Simulation summary

Task: estimate the HSE06 + SOC result for electrons in Sr6Y2Ga4O15 in C2.
Answer: Seebeck coefficient at 600 K (doping 1e+18 per cm³) -469 μV/K, Seebeck coefficient at 600 K (doping 1e+19 per cm³) -274 μV/K and Seebeck coefficient at 600 K (doping 1e+20 per cm³) -107 μV/K

Task: estimate the HSE06 + SOC result for electrons in Mg7Si8O22(O2) in C2/m.
Answer: Seebeck coefficient at 900 K (doping 1e+18 per cm³) -701 μV/K, Seebeck coefficient at 900 K (doping 1e+19 per cm³) -503 μV/K, Seebeck coefficient at 900 K (doping 1e+20 per cm³) -303 μV/K and Seebeck coefficient at 900 K (doping 1e+21 per cm³) -88 μV/K